Calculated properties

GaN(101̄0) (clean surface), S atom (in F3S; bonded to 3 F, and to N of the surface) of reacted SF6 (split into F3S (on N), F (on N) and 2 × F (on Ga)), areal coverage of 1.01 per square nanometer
functional: r²SCAN on r²SCAN+rVV10 geometries
remark: other products may be lower; less sure, as electrons probably drifted into a level that the hole pulls down
Bader charge of S (with the core hole, counting its charge): 1.73 e
adsorbate's gain of Bader electrons with the core hole (which overstates the charge transfer): 0.76

4H-SiC (P63mc), Be on Si's site next to Be on Si's site, 4H polytype, charge -1, spin 1/2, on the hexagonal site of Si and the hexagonal site of Si, about C1 symmetry, nucleus: Si with 4 C at 1.84 to 1.93 Å, 1.87 Å from the atom with the most spin
functional: HSE06 hybrid DFT
remark: the isotropic part lacks core polarization
isotropic ²⁹Si hyperfine coupling a: 25.8 MHz
axial ²⁹Si hyperfine coupling b (A∥ = a + 2b): -0.97 MHz

hydroxylated α-Al2O3(0001), with 15.3 bridging OH per nm², reaction O-Al(OMe)2* + H2O → O-Al(OH)(OMe)* + MeOH (co-reactant's ligand exchange; following O-H* + Al(OMe)3 → O-Al(OMe)2* + MeOH; the grafted Al is bonded to one O and two OH of the surface), 1.37 nm² cell
functional: RPBE//r²SCAN+rVV10
remark: not checked against measurements
adsorption energy before reaction (negative if bound): -0.10 eV
reaction energy (from the separated reactants to the separated products): -0.08 eV
reaction energy (from the separated reactants to the separated products, at the best site found): -0.20 eV
reaction energy (from the separated reactants to the adsorbed products, before desorption): 0.17 eV
desorption energy of the gaseous product: -0.25 eV

amorphous ternary oxide containing indium and zinc in a mole ratio of 2 to 1, O atom (neighbours Zn at 1.96 Å (which has 4 O), In at 2.18 Å (5 O), In at 2.19 Å (6 O), In at 2.20 Å (5 O); 2.42 Å from the defect) at an O vacancy (charge +2; the missing O was bonded to 2 In and 2 Zn; nearest metals Zn at 2.1 Å, In at 2.4 Å, Zn at 2.5 Å, In at 2.7 Å and In at 3.2 Å)
functional: r2SCAN meta-GGA
remark: not checked against measurements; a learned potential made the glass; without the cell's charged background, about 0.2 eV higher per unit of positive charge; with the core hole its sign may differ
initial-state O 1s binding-energy shift (relative to its element's mean in the defect-free film): 0.15 eV
initial-state O 1s binding-energy shift (relative to the same atom without the defect): 0.69 eV

amorphous In-Zn oxide (In:Zn = 5:1), O atom (bonded to 3 In and 1 Zn; 3.82 Å from the defect) at interstitial H (charge -1; as H on metal; nearest metals In at 1.9 Å, In at 1.9 Å, In at 3.2 Å, In at 3.2 Å and In at 3.5 Å)
functional: LAK on r²SCAN geometries
remark: such values missed their lab check; a learned potential made the glass; usually not the lowest form at this charge; includes a lasting rearrangement of the glass
quadrupole coupling C_Q of ¹⁷O: -1.93 MHz

reconstructed β-Si₃N₄(0001) surface, free of adsorbates, one impact of a neutral 50 eV Ar atom, incidence along the surface normal, lateral distance 0.67 Å to the N atom 0.5 Å below the top and 1.64 Å to the Si atom 0.9 Å below the top, slab temperature 0 K, at peak projectile force
functional: PBEsol on r²SCAN geometries
remark: not checked against measurements; one trajectory, not a mean
potential energy (relative to the slab at rest and the projectile far away): 9.05 eV

entrance-channel complex of the gas-phase Sn(CH₃)₃Cl + Al(CH₃)₃ → Sn(CH₃)₄ + Al(CH₃)₂Cl exchange reaction, singlet state
functional: ωB97M-V//ωB97X-D3(BJ)
remark: not checked against measurements
enthalpy at 298 K relative to the separated reactants: -49.1 kJ/mol

ordered Hf₀.₅Zr₀.₅O₂ (Pc), Ti-H pair (Ti_Hf–Hᵢ), polar orthorhombic phase, Hf and Zr in alternate (001) planes, charge -2, spin 1/2, about C1 symmetry, nucleus: H with 1 Zr at 1.96 Å, 1 Hf at 1.98 Å and 2 O at 2.13 to 2.15 Å, part of the defect, 2.59 Å from the atom with the most spin
functional: DD-PBE0 on HSE06 geometries
isotropic ¹H hyperfine coupling a: -1.77 MHz
axial ¹H hyperfine coupling b (A∥ = a + 2b): 4.91 MHz
net spin on the atom (in its Voronoi cell): 0.007 electrons

intermediate of the gas-phase oxidative addition Ru(Me-amd)2(CO) + CH4 → RuH(Me-amd)2(CH3)(CO), singlet, with both the old and the new bonds; Me-amd: N,N'-dimethylacetamidinate
functional: ωB97M-V//ωB97X-D3(BJ)
remark: not checked against measurements
enthalpy at 298 K relative to the separated reactants: -13.7 kJ/mol

amorphous SiO2 with 4.1 OH per nm², Mo atom (in Cl2Mo; bonded to 2 Cl, and to 3 O of the surface) of the adsorbed product of the step O-H* + (O)2MoCl3* → (O)3MoCl2* + HCl (earlier: MoCl5 binds at O-H and loses Cl as HCl, then the grafted group loses Cl as HCl to another O-H), coverage 0.69 per nm²
functional: r²SCAN on r²SCAN+rVV10 geometries
remark: one small patch, and a learned potential made the glass; the surface is metastable, as it has a lower form; the product may have lower forms
Bader charge of Mo (ground state): 2.34 e
Bader charge of Mo (with the core hole, counting its charge): 2.06 e
local spin moment of Mo (ground state): 0.81 μB
local spin moment of Mo (with the core hole): 0.68 μB
adsorbate's gain of Bader electrons with the core hole (which overstates the charge transfer): 0.72

O vacancy complexed with NH near the o-HfO₂(100)/a-SiO₂ heterointerface, within orthorhombic-phase HfO₂ at a distance of 0.3 Å from interface 1
functional: TASK
remark: one site in one model; a metastable level in HSE06; the same calculation in HSE06 missed its lab check
transition level above valence band of orthorhombic HfO2 (+1/0): 0.31 eV

Al adatom at a close-packed Ag(100) step
functional: transition-state theory on PBEsol with r²SCAN+rVV10's prefactor
remark: the same calculation in r2SCAN+rVV10 missed its lab check on barriers
rate per path of descending the step by a hop (25 °C): 0.034 s⁻¹
rate per path of descending the step by a hop (100 °C): 25 s⁻¹
rate per path of descending the step by a hop (250 °C): 47000 s⁻¹
rate per path of descending the step by a hop (400 °C): 3.1e+06 s⁻¹